- Al(CH3CH(CH2)CH3)3Cl* → Al(CH3CH(CH2)CH3)2Cl* + CH3CH(CH2)CH3* on the Al-terminated Al3Ta(110) surface: rev-vdW-DF2 (remark: this method puts whole depositions too far uphill; a pose with a barely broken bond is lower) reaction energy (each species adsorbed separately) -0.51 eV